| Compound | Symmetry | Functional | Shear modulus [GPa] | Modulus of elasticity in tension [GPa] |
|---|---|---|---|---|
| tetragonal PdVTi₂ | P4/mmm | r2SCAN | 54 | 143 |
| monoclinic CuRhLa₂ | P2₁/m | r2SCAN | 12 | 33 |
| Sc2Si3 | Fdd2 | r2SCAN | 55 | 141 |
| monoclinic Zn₂CaTe₃ | Cc | r2SCAN+rVV10 | 10 | 27 |
| cubic Ti₃Zr₃N | Fd-3m | r2SCAN | 61 | 158 |
| tetragonal In₂Zn₅S₈ | I-4m2 | r2SCAN | 29 | 74 |
| rhombohedral Dy₃Se₂ | R-3m | r2SCAN+rVV10 | 40 | 100 |
| benitoite-type TiBaSi₃O₉ | - | r2SCAN+rVV10 | 61 | 158 |
| Si3As4 | P-43m | r2SCAN+rVV10 | 47 | 115 |
| CsNaGa2H8 | R-3 | r2SCAN | 6 | 15 |
| monoclinic In₃MgBa₂ | Cm | r2SCAN+rVV10 | 22 | 54 |
| orthorhombic Mo₂Nb₂Ta | Cmcm | r2SCAN | 60 | 165 |
| monoclinic Sn₂Ti₅ | C2/m | PBEsol | 61 | 158 |
| hexagonal Ga₄Ni₂Er₃ | P-6 | r2SCAN | 46 | 119 |
| tetragonal BiSn | I-4m2 | r2SCAN+rVV10 | 15 | 42 |
| yavapaiite-type BaGeP₂O₈ | C2/m | r2SCAN+U | 54 | 133 |